DFT results

Crystal, System, Theory, Remark, Result
"rupture of the silicon–oxygen bond of Si(OH)₃–OB(OH)₂, a molecular model of borosilicate glass, through H₃O⁺-mediated acid hydrolysis in water", "microsolvated by 3 extra waters, 1 mol/L etchant, associative route", LC-ωPBE-D3(BJ)/SMD//B3LYP-D4, "this method missed its lab check; probably too high, as the hydronium must stay beside the bond", "largest free energy barrier at 25 °C measured from the reactants or any preceding minimum 85.7 kJ mol⁻¹; log₁₀(k_TST/s⁻¹) per bond (25 °C, [etchant] = 1 M) -2.2"
In–Sb bond cleavage in In(OH)₂(H₂O)-SbH₂ (a cluster model of InSb) by HCl in aqueous solution, "microsolvated by 3 additional waters, etchant at 1 mol L⁻¹ with its components already associated, alternative to the lowest-energy path found, new group first adds to the metal", LC-ωPBE-D3(BJ)/SMD//B3LYP-D4, "this method missed its lab check; the vibrations don't confirm a saddle; the metal has fewer neighbors than in many solids, so may react far more easily than its film; the metal may hold too few waters; ωB97M-V's barriers on metals are below measured ones", largest free energy barrier at 25 °C measured from the reactants or any preceding minimum 130.1 kJ mol⁻¹
aqueous cleavage of the As-O bond of As(OH)2-OAs(OH)2 (a cluster model of the native oxide of a III-V compound of As) by water, "model with 3 extra explicit waters, reacting associatively in pure water", ωB97M-V/C-PCM//B3LYP-D4, this method missed its lab check, largest free energy barrier at 25 °C measured from the reactants or any preceding minimum 89.0 kJ mol⁻¹; base-10 logarithm of the per-bond Eyring rate (s⁻¹) in neat water at 25 °C -2.8
aqueous cleavage of the Si-O bond of Si(OPO(OH)2)(OSiH3)2-OSiH3 (a cluster model of SiO2) by water, "model with 3 extra explicit waters, reacting associatively in pure water", ωB97M-V/SMD//B3LYP-D4, this method missed its lab check, largest free energy barrier at 25 °C measured from the reactants or any preceding minimum 60.6 kJ mol⁻¹; base-10 logarithm of the per-bond Eyring rate (s⁻¹) in neat water at 25 °C 2.2